When trigonal lithium titanium fluoride (Li$_2$TiF$_6$) (space group #162) is calculated with LDA, the m$_h$* (harmonic average over directions) is 1.969 mₑ, the isotropic shear modulus μ (Hill approximation) is 50.28 GPa, the Hill-averaged Young's modulus is 125.1 GPa, the elastic stiffness coefficient c$_{11}$ is 128.7 GPa, the elastic stiffness coefficient c$_{12}$ is 41.43 GPa and the elastic stiffness coefficient c$_{13}$ is 61.11 GPa.
When a sheet of InGeTe3 (space group R-3) (2 layers) is calculated with r2SCAN+D3(BJ), the m$_h$* (harmonic average over directions) is 0.296 mₑ.
When CsRb3Gd4Se8 (space group R-3m) is calculated with r2SCAN, the m$_h$* (harmonic average over directions) is 0.442 mₑ, the isotropic shear modulus μ (Hill approximation) is 23.00 GPa, the Hill-averaged Young's modulus is 57.36 GPa, the elastic stiffness coefficient c$_{11}$ is 72.38 GPa, the elastic stiffness coefficient c$_{12}$ is 20.06 GPa and the elastic stiffness coefficient c$_{13}$ is 22.02 GPa.
When orthorhombic KTlHgSnTe$_4$ (space group #23) is calculated with SCAN, the m$_h$* (harmonic average over directions) is 0.780 mₑ.
When a 2D form of trigonal BeTlSbCl$_6$ (space group #143) (2L) is calculated with HSE12s (remark: doubtful), the m$_h$* (harmonic average over directions) is 3.227 mₑ.
When orthorhombic NaSr$_3$Sb$_2$H (space group #71) is calculated with r2SCAN, the m$_h$* (harmonic average over directions) is 0.339 mₑ.
When FrNa2SbS4 (space group I-42m) is calculated with r2SCAN, the m$_h$* (harmonic average over directions) is 1.516 mₑ.
When triclinic HgAl$_2$Te$_2$Se$_2$ (space group #1) is calculated with vdW-DF3-opt1 (remark: doubtful), the m$_h$* (harmonic average over directions) is 0.842 mₑ.
When Lu2Si2O7 (space group P21/c) is calculated with PBEsol+D3 (remark: doubtful), the m$_h$* (harmonic average over directions) is 2.286 mₑ.
We ran EV93 on RbLi2SbBr6 (space group R-3, No. 148) (remark: doubtful) and found that its m$_h$* (harmonic average over directions) is 3.153 mₑ.
When trigonal Na$_4$Se$_3$S (space group #156) is calculated with mTASK, the m$_h$* (harmonic average over directions) is 1.075 mₑ.
We ran PBEsol on monoclinic K$_2$CdSbH (space group #11) (remark: doubtful) and found that its m$_h$* (harmonic average over directions) is 0.400 mₑ.
We ran HSE12s+SOC on rhombohedral rubidium sodium mercury bromide (RbNaHg$_2$Br$_6$) (space group #148) (remark: doubtful) and found that its m$_h$* (harmonic average over directions) is 1.352 mₑ.
We ran r2SCAN on Zn3CdHg2O6 (space group Cm) (remark: doubtful) and found that its m$_h$* (harmonic average over directions) is 1.238 mₑ.
When Sr2Ca2SO3 (space group Imm2) is calculated with PBEsol, the m$_h$* (harmonic average over directions) is 1.065 mₑ and the maximum zone-centre vibrational frequency of the computational cell is 412.7 cm⁻¹.
When orthorhombic Li$_3$PS$_2$O$_2$ (space group #42) is calculated with PBEsol+D3(BJ), the m$_h$* (harmonic average over directions) is 1.198 mₑ.
When a 2D form of monoclinic InGa$_2$Te$_2$Se (space group #8) (layer number N = 1) is calculated with rev-vdW-DF2, the m$_h$* (harmonic average over directions) is 0.455 mₑ.
When Ba5Au2O8 (space group I4/mmm) is calculated with r2SCAN, the m$_h$* (harmonic average over directions) is 1.958 mₑ.
When CaMgNbN3 (space group C2) is calculated with TPSS, the m$_h$* (harmonic average over directions) is 0.591 mₑ.
When monoclinic K$_2$MgZrSeS$_3$ (space group #6) is calculated with r2SCAN (remark: doubtful), the m$_h$* (harmonic average over directions) is 0.804 mₑ.
When orthorhombic barium gold tin sulfide (BaAu$_2$SnS$_4$) (space group #23) is calculated with r2SCAN+SOC, the m$_h$* (harmonic average over directions) is 0.829 mₑ.
We ran rev-vdW-DF2 on a 2D form of ε-InSe (2L) and found that its m$_h$* (harmonic average over directions) is 1.847 mₑ.
When monoclinic TiSnS$_3$Se (space group #6) is calculated with LDA (remark: doubtful: the gap is so narrow that the bands may be inverted), the m$_h$* (harmonic average over directions) is 0.369 mₑ.
When orthorhombic barium strontium hafnium sulfide (BaSrHfS$_4$) (space group #65) is calculated with HISS (remark: doubtful), the m$_h$* (harmonic average over directions) is 0.798 mₑ.